Simulation summary

With PET-OMat-S (machine-learned potential), we obtain for Al₂Cu₆Ni₃Ir (#156) an elastic stiffness c11 of 282.8 GPa, an elastic stiffness c12 of 129.8 GPa, an elastic stiffness c13 of 86.67 GPa, an elastic stiffness c33 of 321.9 GPa and an elastic stiffness c44 of 34.91 GPa.
Calculations on Pt₆Hf₂C (#225) with PET-OMat-S (machine-learned potential) (remark: doubtful: the cell is unstable against strain in DFT) yield an elastic stiffness c11 of 293.0 GPa, an elastic stiffness c12 of 178.0 GPa and an elastic stiffness c44 of -52.81 GPa.
Calculations on CuRuW (#107) with r2SCAN (remark: doubtful: the cell is unstable against strain in DFT) yield an elastic stiffness c11 of 253.8 GPa, an elastic stiffness c12 of 296.8 GPa, an elastic stiffness c13 of 211.4 GPa, an elastic stiffness c33 of 377.4 GPa and an elastic stiffness c44 of 132.3 GPa.
Calculations on Lu₃O₄Br (#123) with HSE06 (remark: doubtful: the cell is unstable against strain in DFT) yield an elastic stiffness c11 of 200.9 GPa, an elastic stiffness c12 of 73.69 GPa, an elastic stiffness c13 of 15.92 GPa, an elastic stiffness c33 of 85.68 GPa and an elastic stiffness c44 of -13.54 GPa.
With SevenNet-0+D3(BJ) (machine-learned potential), we obtain for ScY₃La₂O₉ (#156) an elastic stiffness c11 of 151.2 GPa, an elastic stiffness c12 of 194.8 GPa, an elastic stiffness c13 of 95.11 GPa, an elastic stiffness c33 of 147.5 GPa and an elastic stiffness c44 of 51.54 GPa.
Calculations on Bi₂SnHg (#225) with MACE-MPA-0 (machine-learned potential) yield an elastic stiffness c11 of 43.31 GPa, an elastic stiffness c12 of 50.87 GPa and an elastic stiffness c44 of 11.47 GPa.
With PET-OMat-S (machine-learned potential), we obtain for Cs3ErV2O8 (P-3m1) an elastic stiffness c11 of 97.29 GPa, an elastic stiffness c12 of 43.39 GPa, an elastic stiffness c13 of 29.69 GPa, an elastic stiffness c33 of 48.11 GPa and an elastic stiffness c44 of 5.21 GPa.
With MACE-MPA-0 (machine-learned potential), we obtain for LuSbO₄ (#88) (remark: doubtful: the cell is unstable against strain in DFT) an elastic stiffness c11 of 291.0 GPa, an elastic stiffness c12 of 135.8 GPa, an elastic stiffness c13 of 81.22 GPa, an elastic stiffness c33 of 234.4 GPa and an elastic stiffness c44 of 28.88 GPa.